With DD-RSH-CAM, we obtain for a substitutional Cu impurity at the Si site (Cu_Si) (site 1 of 3) in moissanite-6H (SiC) (1 of 24 replaced) a calculated gap between filled and empty levels of 0.000 eV.
With r2SCAN, we obtain for a substitutional Re impurity at the Pd site (Re_Pd) in L12 Pd3Sn (1 of 24 replaced) (remark: doubtful: the moment doesn't fit the electron count, so bands are partly filled on this k-mesh) a calculated gap between filled and empty levels of 0.000 eV.
Calculations on a neutral H interstitial defect (H_i) in ScPbIO6 (space group P312, trigonal) (calculated in a cell of 27 atoms) with PBEsol yield a calculated gap between filled and empty levels of 0.263 eV.
With r2SCANh, we obtain for a substitutional Ni impurity at the Si site (Ni_Si) (site 3 of 3) in HP2-SiS2 (1 of 12 replaced) a calculated gap between filled and empty levels of 1.491 eV.